HISS predicts that substitutional Au on the Ga site (Au_Ga) in GaN (gallium(III) nitride) (net spin 2 μB at charge 0 and 1 μB at charge -1) (remark: this method missed its lab check) has a transition level above valence band (0/-1) of 1.80 eV and a transition level below conduction band (0/-1) of 2.26 eV.

DFT-HSE06 gives Hf_In with added H near the a-HfO₂/a-In₂O₃ interface (3.0 Å into the amorphous In2O3 from interface 1) (remark: one site in one model; this method missed its lab check) an isotropic O-17 hyperfine coupling of the atom with the most spin (charge state +3) of -56.3 MHz.

ωB97X-D3(BJ) predicts that gaseous VOCl3 (name: trichlorooxovanadium) has a zero-point energy of 0.226 eV, a lowest harmonic wavenumber of 128 cm-1 and a highest harmonic wavenumber of 1190 cm-1.

DFT-HSE06 predicts that substitutional Hg on the Si site (Hg_Si) in zinc-blende SiGe (an ordered alloy, net spin 1 μB at charge -1 and 0 μB at charge -2) (remark: the carrier changes its orbital on the way; such barriers missed their lab check, and real ones can be far lower) has a classical capture barrier from the configuration-coordinate curves (electron capture at charge -1) of 0.19 eV, a Marcus capture barrier (electron capture at charge -1) of 0.26 eV and a Marcus capture barrier (hole capture at charge -2) of 0.53 eV.

transition-state theory on r2SCAN+rVV10 with RPBE's prefactor gives a single Ru adatom at an A step (with a square microfacet) of Ni(111) (remark: this method missed its lab check on barriers; the prefactor is assumed, and may be tenfold off) a rate per path of descending the step by exchange (25 °C) of 1.9e+09 s⁻¹, a rate per path of descending the step by exchange (100 °C) of 7.7e+09 s⁻¹, a rate per path of descending the step by exchange (250 °C) of 3.8e+10 s⁻¹ and a rate per path of descending the step by exchange (400 °C) of 9.4e+10 s⁻¹.

rev-vdW-DF2//r2SCAN+rVV10 gives the removal of one surface atom as MgCl2(g) on HCl-covered MgO(100) (2.8 HCl/nm², initially bare) (1.41 nm² cell) (remark: not checked against measurements; a rebuilt layer, which a real surface needn't reach; an upper bound) a removal energy (at the easiest site found, with any ligands taken from the surface) of 2.44 eV.

rev-vdW-DF2 gives the reaction CNH* → CN* + H* on Si-terminated TaSi2(10-12) (remark: the surface itself rearranges; the barrier may be far too high, as the path may not begin at the reactant's lowest pose) a N-H distance in the transition state (breaking bond) of 1.35 Å, a magnitude of the transition state's imaginary frequency (rigid slab) of 1281 cm-1, a net Bader charge on the adsorbate in the transition state of -1.26 e and a zero-point correction to the forward barrier of -0.23 eV.

transition-state theory on rev-vdW-DF2//r2SCAN+rVV10 gives the reaction O-[C3H9Si]* + HfCl4 → O-HfCl3* + [C3H9Si]Cl at a full inhibitor layer of (dimethylamino)trimethylsilane (bound by SiMe3(NMe2) + H* → SiC3H9* + C2H7N; 2.7 per nm²) on amorphous MoO₃, OH coverage 4.1 nm⁻² (native MoOx model) (1.46 nm² cell, gas at 10 Pa) (remark: not checked against measurements; an unconfirmed saddle; one patch of a glass that a learned potential made; with estimated vibrations) a log10 of the net rate per site in s⁻¹, ignoring competing reactions (150 °C) of -9.3, a log10 of the net rate per site in s⁻¹, ignoring competing reactions (250 °C) of -7.7 and a log10 of the net rate per site in s⁻¹, ignoring competing reactions (350 °C) of -6.6.